Q: What does HSE06 give for Mg<sub>2</sub>Ag<sub>2</sub>Sr<sub>3</sub>P<sub>4</sub> (space group P-3m1)?
A: The single-crystal elastic constant C33 is 90.77 GPa, the single-crystal elastic constant C44 is 38.59 GPa, the ν<sub>H</sub> is 0.219, the longitudinal acoustic velocity (polycrystalline average) is 5.194 km/s, the transverse sound velocity v<sub>t</sub> of the polycrystalline aggregate is 3.115 km/s and the Debye temperature (elastic) is 358.8 K.

Q: What does RPA@r²SCAN give for ordered Sr<sub>0.5</sub>Ca<sub>0.5</sub>AgCuSi<sub>2</sub> (space group C222)?
A: The ΔH<sub>f</sub> is -0.2 eV/atom.

Task: estimate the TPSS result for CoLuH<sub>6</sub> (space group R-3m).
Answer: electron band mass 0.65 m_0

Task: estimate the r²SCAN result for KIF6 (space group R-3).
Answer: mass density 3.724 g/cm3, ⟨d<sub>NN</sub>⟩ 2.106 angstrom, a 7.552 angstrom, unit cell dimension c 7.582 angstrom and mean distance d<sub>avg</sub> of the 12 nearest atoms from the K site 2.945 angstrom

Task: estimate the r²SCAN+D3(BJ) result for LaBaSi<sub>2</sub>Ge<sub>2</sub> (space group P-3m1) (fixed BaLaAl<sub>2</sub>Ge<sub>2</sub> cell).
Answer: density of states within about 0.2 eV of the Fermi energy 0.503 states/eV per atom

Q: What does HSE06 give for V<sub>3</sub>NbO<sub>10</sub> (space group P1)?
A: The ΔH<sub>f</sub> is -2.4 eV/atom.

Q: What does Stillinger-Weber (force field) give for Cd3STeSe (space group Cm)?
A: The cell volume per atom is 29 A^3/atom.

Task: estimate the GGA-PBEsol result for Zr<sub>2</sub>SbS (space group R3m).
Answer: ΔH<sub>f</sub> -1.2 eV/atom